InGaZnO4 (indium gallium zinc oxide) (P2/m), complex formed by an O self-interstitial and Ga-site Al, Ga and Zn ordered in rows, charge +1, C1 but nearly Cs symmetry, local vibrational mode: the 3rd highest of 3 | HSE06 at r²SCAN's lattice (remark: its lab check passed, but had no case like this; may lie within the host's longitudinal optical band) | harmonic vibrational frequency 707 cm^-1
SiH2I2 on AlN(0001), top Al atoms three-quarters NH2-terminated and one-quarter NH3-terminated, molecular adsorbate, areal density 1.00 nm⁻² | r²SCAN+rVV10 (remark: the slab has an unscreened polarization field) | E_def(surface) 0.00 eV | adsorbate distortion energy 0.00 eV | interaction energy of the deformed adsorbate and surface -0.43 eV | Ec^nl contribution to E_ads -0.30 eV | ΔZPE of adsorption 0.01 eV | highest harmonic wavenumber of the adsorbate 2256 cm^-1
fluorinated bixbyite In2O3(111), with 3.4 F per nm², ligand transfer F* + Sn(acac)2 → acac* + SnF(acac), which hands acac to a top In atom (originally bonded to 3 O and 3 F), 1.78 nm² cell | transition-state theory on rev-vdW-DF2//r²SCAN+rVV10 (remark: r2SCAN+rVV10 missed its lab check on barriers; a higher saddle may lie on the way; a lower path may exist; the barrier may be largely the molecule's release from another site; the products lie above the transition state) | log10 of the unimolecular rate constant in s⁻¹ at 150 °C, adsorbed state to transition state 2.4 | log10 of the unimolecular rate constant in s⁻¹ at 250 °C, adsorbed state to transition state 4.4 | log10 of the unimolecular rate constant in s⁻¹ at 350 °C, adsorbed state to transition state 5.8
otherwise hydrogen-terminated Si(001) 2x1 surface with rebonded SB-type steps, reaction AsH3(g) → AsH2* + H* (dissociative adsorption) at the two atoms of the upper terrace's last dimer (bare Si and bare Si), A = 4.73 nm² per surface cell | transition-state theory on HSE06-D3(BJ)//r²SCAN+rVV10 with a CCSD(T) cluster correction (remark: r2SCAN+rVV10 missed its lab check on barriers) | lg(r/s⁻¹) per free surface site, gas → TS, 1 Torr, 400 °C 1.8 | lg(r/s⁻¹) per free surface site, gas → TS, 1 Torr, 600 °C 2.0 | lg(r/s⁻¹) per free surface site, gas → TS, 1 Torr, 800 °C 2.1 | lg(r/s⁻¹) per free surface site, gas → TS, 1 Torr, 1000 °C 2.3 | log10 of the rate coefficient in s⁻¹ for crossing the barrier out of the adsorbed state at 400 °C 8.7 | log10 of the rate coefficient in s⁻¹ for crossing the barrier out of the adsorbed state at 600 °C 9.6
reaction Rh(CH3CH(CH2)CH3)Cl2* → Rh(CH3C(CH2)CH3)Cl2* + H* on Al/Rh-terminated RhAl(110) | rev-vdW-DF2 (remark: this method puts whole depositions too far uphill) | reaction energy for separately adsorbed reactants and products -0.35 eV
bare beta-Ga2O3(010), ligand transfer O* + Hacac → O-H* + acac*, which hands acac to a top Ga atom (originally bonded to 3 O), surface area of 1.37 nm² per cell | HSE06-D3(BJ)//r²SCAN+rVV10 (remark: not checked against measurements; the surface is metastable, as it has a lower form) | binding energy of the reactant on the surface before reaction (negative if bound) -1.87 eV | reaction energy with the separated reactants as the zero of energy -3.24 eV
amorphous mixed oxide of indium, gallium and zinc in the atomic proportions 1:3:6, Ga atom (bonded to 4 O; 3.42 Å from the defect) at interstitial H (charge -1; as a hydroxyl; nearest metals Zn at 2.3 Å, Zn at 2.4 Å, Ga at 2.4 Å, Zn at 2.7 Å and Zn at 2.9 Å) | r2SCAN (remark: such values missed their lab check; a learned potential made the glass; metals trap two of the electrons, and in HSE06 such forms are almost never as stable as charge +1) | ⁷¹Ga C_Q -18.9 MHz | asymmetry parameter of the nuclear quadrupole interaction 0.61
SiH(NMe2)3 adsorbed on α-cristobalite SiO2(101) with 4.9 Si-CH3 per nm², molecular adsorbate, areal density 0.61 nm⁻² | rev-vdW-DF2//r²SCAN+rVV10 (remark: not checked against measurements) | energy of adsorption, negative when adsorption is favorable -0.55 eV
SiI2 adsorbed on Si-terminated Mo3Si(110) | rev-vdW-DF2 (remark: this method missed its lab check on binding energies; some starts fell apart, so it may be short-lived) | harmonic Gibbs free energy of adsorption at 10 Pa and 200 °C -1.63 eV | harmonic Gibbs free energy of adsorption at 10 Pa and 300 °C -1.36 eV | harmonic Gibbs free energy of adsorption at 10 Pa and 400 °C -1.10 eV
Ni + Ga system (two neutral atoms in free space), lowest state found, referenced to the free atoms | scalar-relativistic MP2 (remark: not checked against measurements) | interaction energy at a separation of 0.25 Å 9039.4 eV | interaction energy at a separation of 0.3 Å 5886.0 eV | interaction energy at a separation of 0.7 Å 435.0 eV | interaction energy at a separation of 0.8 Å 259.0 eV | interaction energy at a separation of 0.9 Å 155.4 eV | interaction energy at a separation of 1 Å 94.32 eV
bare RuAl(110), surface Ru atom (bonded to 6 Al and 4 Ru, and to O of the adsorbate; level with the adsorbate-free surface's top heavy atom) beside intact adsorbed Si(OEt)4, coverage 1.00 per nm² | RPBE ΔSCF on r²SCAN+rVV10 geometries (remark: its lab check passed, but had no case like this; its calibration, in a metal, may not carry over; at best metastable, as a reacted form is lower) | Fermi-referenced Ru 3d5/2 XPS binding energy calibrated to a single measured peak 278.75 eV
the gas-phase dissociative ionization e⁻ + PH(NMe2) → PH + NMe2⁺ + 2 e⁻ | r²SCAN-D4//ωB97X-D3(BJ) (remark: not checked against measurements; a ground state's spin is unsure; the ion is taken intact, though it has a lower isomer) | thermodynamic threshold energy at 0 K 11.35 eV